{"formula": "cubic ordered Ga0.75Al0.25P", "sg": "P-43m, #215", "case": "interstitial Ru atom, an ordered alloy", "xc": "DFT-HSE06", "remark": "a lower state may be missing; a charge may not be stable; this method missed its lab check", "lowest stable charge state [e]": -2}
{"formula": "wurtzite BeO", "sg": "P63mc, #186", "case": "interstitial Ag atom", "xc": "r2SCAN with HSE06 band edges", "remark": "a lower state may be missing; the guest may have taken a host atom's site; the carriers may be the host's own; a further charge may be stable", "lowest stable charge state [e]": -1}
{"formula": "tetragonal HfO4Si", "sg": "I41/amd, #141", "case": "Re replacing Hf", "xc": "r2SCAN with HSE06 band edges", "remark": "the carriers may be the host's own; a charge may not be stable", "lowest stable charge state [e]": -3}